DFT results

Task: estimate the DFT (PBEsol) result for BaMgAg2Zn (Imm2).
Answer: average volume per atom 23.6 Å^3/atom

Q: What does PET-OMat-S (machine-learned potential) give for Ti₂Mo₂N₃ (I4/mmm, No. 139)?
A: The frequency of the lowest Γ-point optical mode (negative values denote imaginary frequencies) is 96.08 cm-1.

Q: What does DFT (r2SCAN) give for CaZr₂Co₂ (I4/mmm, No. 139)?
A: The theoretical density is 5.715 g/cm³, the average distance from each atom to its closest neighbor is 2.615 Å, the length of lattice vector a is 4.402 Å, the lattice parameter c is 10.21 Å and the average of the 5 shortest interatomic distances from the Co site is 2.548 Å.

Task: estimate the DFT (r2SCAN) result for Mg₂Zn₄Se₅Te (P3, No. 143).
Answer: reciprocal of the direction-averaged inverse hole effective mass 0.382 m_0 and Γ-point frequency of the computational cell's topmost phonon branch 289.5 cm-1

Task: estimate the DFT (r2SCAN) result for Ag₄Pd₂GaAl (P-6m2, No. 187).
Answer: average volume per atom 17.2 Å^3/atom

Task: estimate the hybrid DFT (HSE06) result for Ca₂MgTeS₂ (C2/c, No. 15).
Answer: calculated band gap 3.10 eV

Q: What does r2SCAN0 give for ZnIn₂GeO₆ (P-3m1, No. 164) (on the lattice of ZnGa2GeO6)?
A: The calculated band gap is 2.40 eV.

Task: estimate the DFT (LDA) result for ZrTiSnS6 (P3m1) (remark: doubtful: it includes the strain energy of another functional's geometry).
Answer: formation energy from the elements -1.18 eV per atom

Task: estimate the DFT (r2SCAN) result for LaIrAl₆ (P4/mmm, No. 123).
Answer: average volume per atom 19.4 Å^3/atom

Task: estimate the HSE12 result for ordered Sn₀.₁Si₀.₅Ge₀.₄ (Imm2, No. 44) (remark: doubtful).
Answer: conduction-band effective mass 0.25 m_0

Q: What does MACE-MPA-0+D3(BJ) (machine-learned potential) give for HfSeH2 (R-3m) (-3% biaxial strain in the (0001) plane) (remark: without LO-TO splitting)?
A: The ω_max(Γ) is 1459 cm-1.

Q: What does DFT (r2SCAN) give for Rb2NbSeBr4Cl (I4mm)?
A: The theoretical density is 3.961 g/cm³, the average distance from each atom to its closest neighbor is 2.778 Å, the length of lattice vector a is 7.458 Å, the lattice parameter c is 10.52 Å, the mean Cl NN distance is 2.572 Å and the mean Br NN distance is 2.588 Å.